Calculated properties

A Ga atom (neighbours O at 1.84, 1.87 and 1.88 Å; H at 1.55 Å; nearest metal Zn at 3.04 Å; 1.55 Å from the defect) at interstitial H (charge -1; as H on metal; nearest metals Ga at 1.6 Å, Zn at 1.9 Å, Zn at 3.1 Å, In at 3.2 Å and In at 3.3 Å) in amorphous In-Ga-Zn oxide (In:Ga:Zn = 2:1:3) was studied in LAK ΔSCF on r²SCAN geometries (remark: not checked against measurements; a learned potential made the glass; usually not the lowest form at this charge; includes a lasting rearrangement of the glass; without the cell's charged background, about 0.2 eV higher per unit of positive charge), where its Ga 2p core-level shift (CLS) from the mean Ga binding energy in the pristine film equals -0.24 eV.

Within HSE06 ΔSCF on r²SCAN geometries, a Ga atom (neighbours O at 1.87, 1.90, 1.96 and 1.98 Å; H at 1.61 Å; nearest metal Ga at 2.75 Å; 1.61 Å from the defect) at an O vacancy with two H 3.9 and 4.1 Å away (charge 0; as two H on metals; the missing O was bonded to 3 Ga; the metals nearest to the vacant site are Ga at 2.1 Å, Ga at 2.1 Å, Ga at 2.8 Å, Ga at 2.9 Å and Ga at 2.9 Å) in In-Ga-O in the amorphous phase (In:Ga at. ratio 1:5) (remark: not checked against measurements; a learned potential made the glass; includes a lasting rearrangement of the glass) is found to have a Ga 2p core-level shift (CLS) from the mean Ga binding energy in the pristine film of -0.70 eV.

Within HSE06 ΔSCF on r²SCAN geometries, a Ga atom (neighbours O at 1.87, 1.90, 1.98, 2.00 and 2.09 Å; nearest metal In at 3.08 Å; 2.7 Å from the defect) at interstitial H (charge +1; as a hydroxyl; nearest metals Ga at 2.3 Å, In at 2.4 Å, In at 2.6 Å, Ga at 2.7 Å and In at 2.9 Å) in In-Ga-O in the amorphous phase (In:Ga at. ratio 1:2) (remark: not checked against measurements; a learned potential made the glass; without the cell's charged background, about 0.2 eV higher per unit of positive charge) is found to have a Ga 2p core-level shift (CLS) from the mean Ga binding energy in the pristine film of -0.03 eV.

A Ga atom (neighbours O at 1.84, 1.88, 1.96, 1.96 and 2.02 Å; nearest metal Ga at 2.97 Å; 2.41 Å from the defect) at interstitial H (charge +1; as a hydroxyl; nearest metals Ga at 2.4 Å, Ga at 2.4 Å, Ga at 2.5 Å, Ga at 2.5 Å and Ga at 2.6 Å) in amorphous Ga$_{2}$O$_{3}$ was studied in r²SCAN ΔSCF (remark: not checked against measurements; a learned potential made the glass; without the cell's charged background, about 0.2 eV higher per unit of positive charge), where its Ga 2p core-level shift (CLS) from the mean Ga binding energy in the pristine film equals 0.03 eV.

Within HSE06 ΔSCF on r²SCAN geometries, a Ga atom (with a share of the trapped electrons; neighbours O at 1.85, 1.97 and 2.00 Å; nearest metal Zn at 2.40 Å; 1.68 Å from the defect) at an O vacancy (charge 0; the missing O was bonded to 2 Ga and 1 Zn; nearest metals Zn at 1.4 Å, Ga at 1.7 Å, Ga at 3.0 Å, Ga at 3.1 Å and Ga at 3.4 Å) in Ga-Zn-O in the amorphous phase (Ga:Zn at. ratio 1:1) (remark: not checked against measurements; a learned potential made the glass) is found to have a Ga 2p core-level shift (CLS) from the mean Ga binding energy in the pristine film of -0.84 eV.

Within HSE06 ΔSCF on r²SCAN geometries, a Ga atom (with a share of the trapped electrons; neighbours O at 1.88, 1.91 and 1.94 Å; nearest metal Ga at 2.38 Å; 1.73 Å from the defect) at an O vacancy holding one H (charge -1; as H on metal; the missing O was bonded to 2 In and 2 Ga; nearest metals Ga at 1.6 Å, Ga at 1.7 Å, In at 2.5 Å, In at 2.9 Å and In at 3.5 Å) in amorphous phase of In-Ga-Zn-O with 3:2:1 cation stoichiometry (remark: not checked against measurements; a learned potential made the glass; metals trap two of the electrons, and in HSE06 such forms are almost never as stable as charge +1; includes a lasting rearrangement of the glass; without the cell's charged background, about 0.2 eV higher per unit of positive charge) is found to have a Ga 2p core-level shift (CLS) from the mean Ga binding energy in the pristine film of -0.37 eV.

A Ga atom (neighbours O at 1.83, 1.83 and 1.85 Å; H at 1.62 Å; nearest metal Ga at 2.97 Å; 1.62 Å from the defect) at an O vacancy holding two H (charge 0; as two H on metals; the missing O was bonded to 1 In and 3 Zn; nearest metals Zn at 1.8 Å, In at 1.9 Å, Zn at 2.0 Å, Zn at 3.2 Å and Zn at 3.2 Å) in InGaZnO$_{4}$ (amorphous, low density, 4.75 g/cm³) was studied in LAK ΔSCF on r²SCAN geometries (remark: not checked against measurements; a learned potential made the glass; includes a lasting rearrangement of the glass), where its Ga 2p core-level shift (CLS) from the mean Ga binding energy in the pristine film equals 0.06 eV.

A Ga atom (bonded to 3 O at 1.76 to 1.80 Å; 1.8 Å from the defect's centre; 2.7 Å into the amorphous InGaZn4O7 from the interface) at an O vacancy (charge +2; 2.0 Å into the amorphous InGaZn4O7 from the interface) in a stack of amorphous HfO2 on amorphous InGaZn4O7 was studied in PBEsol ΔSCF on HSE06 geometries (remark: atoms' shifts narrowly missed their lab check; one small model of the interface; includes a wider rearrangement of the stack; atoms move off their sites), where its core-level shift (CLS) of Ga 2p from its mean binding energy inside the pristine (defect-free) amorphous InGaZn$_{4}$O$_{7}$ equals 0.57 eV, its initial-state (IS) core-level shift ΔE$_{IS}$ of Ga 2p, with the mean binding energy inside the defect-free amorphous InGaZn$_{4}$O$_{7}$ taken as zero equals 0.66 eV and its final-state contribution to the Ga 2p core-level shift relative to the mean line inside defect-free amorphous InGaZn$_{4}$O$_{7}$ equals -0.09 eV.

Within HSE06 ΔSCF on r²SCAN geometries, a Ga atom (neighbours O at 1.82, 1.83, 1.84 and 1.98 Å; nearest metal Ga at 3.11 Å; 2.52 Å from the defect) at interstitial H (charge +1; as a hydroxyl; nearest metals Zn at 2.4 Å, Ga at 2.5 Å, In at 2.6 Å, In at 2.8 Å and In at 2.9 Å) in amorphous phase of In-Ga-Zn-O with 4:1:1 cation stoichiometry (remark: not checked against measurements; a learned potential made the glass; without the cell's charged background, about 0.2 eV higher per unit of positive charge) is found to have a Ga 2p core-level shift (CLS) from the mean Ga binding energy in the pristine film of 0.62 eV.

Within PBEsol ΔSCF on HSE06 geometries, a Ga atom (bonded to 4 O at 1.85 to 1.89 Å and 1 F at 2.17 Å; bonded to the added F; 3.6 Å into the amorphous In3GaZn2O8 from the interface) at an O vacancy with added F (charge +1; 2.8 Å into the amorphous In3GaZn2O8 from the interface) in a stack of a-HfO$_{2}$/a-In$_{3}$GaZn$_{2}$O$_{8}$ stack (remark: atoms' shifts narrowly missed their lab check; one small model of the interface) is found to have a core-level shift (CLS) of Ga 2p from its mean binding energy inside the pristine (defect-free) amorphous In$_{3}$GaZn$_{2}$O$_{8}$ of 0.68 eV, an initial-state (IS) core-level shift ΔE$_{IS}$ of Ga 2p, with the mean binding energy inside the defect-free amorphous In$_{3}$GaZn$_{2}$O$_{8}$ taken as zero of 0.62 eV and a final-state contribution to the Ga 2p core-level shift relative to the mean line inside defect-free amorphous In$_{3}$GaZn$_{2}$O$_{8}$ of 0.06 eV.

Within LAK ΔSCF on r²SCAN geometries, a Ga atom (neighbours O at 1.81, 1.82 and 1.87 Å; H at 1.67 Å; nearest metal Ga at 3.01 Å; 1.67 Å from the defect) at interstitial H (charge -1; as H on metal; nearest metals Ga at 1.7 Å, In at 1.8 Å, Ga at 2.7 Å, In at 3.1 Å and Ga at 3.3 Å) in In-Ga-O in the amorphous phase (In:Ga at. ratio 1:1) (remark: not checked against measurements; a learned potential made the glass; usually not the lowest form at this charge; includes a lasting rearrangement of the glass; without the cell's charged background, about 0.2 eV higher per unit of positive charge) is found to have a Ga 2p core-level shift (CLS) from the mean Ga binding energy in the pristine film of -0.05 eV.

Within HSE06 ΔSCF on r²SCAN geometries, a Ga atom (neighbours O at 1.81, 1.85, 1.87 and 1.88 Å; nearest metal Ga at 2.79 Å; 3.96 Å from the defect) at an O vacancy (charge +2; the missing O was bonded to 1 In and 2 Ga; nearest metals In at 2.2 Å, Ga at 2.4 Å, Ga at 2.8 Å, Ga at 2.9 Å and Zn at 3.0 Å) in amorphous phase of In-Ga-Zn-O with 1:3:2 cation stoichiometry (remark: not checked against measurements; a learned potential made the glass; without the cell's charged background, about 0.2 eV higher per unit of positive charge) is found to have a Ga 2p core-level shift (CLS) from the mean Ga binding energy in the pristine film of 0.73 eV.